Calculated properties

[BEEF-vdW on rev-vdW-DF2 geometries] pristine (110) facet of Ta, ordered monolayer of the phosphonic acid C12H27O3P (R-PO(OH)2 → RPO3H* + ½ H2, R = dodecyl), 3.72 molecules per nm², 2 per cell (remark: this kind of calculation missed its lab check; such changes were mostly too negative): ΔWF upon coating = -2.30 eV
[r²SCAN+rVV10 on rev-vdW-DF2 geometries] clean (100) facet of TiN, ordered monolayer of the alcohol C10H5F17O (R-OH → RO* + ½ H2, R = 1H,1H,2H,2H-perfluorodecyl), 3.2 molecules per nm², 2 per cell (remark: this kind of calculation missed its lab check; such changes were mostly too negative): ΔWF upon coating = 1.00 eV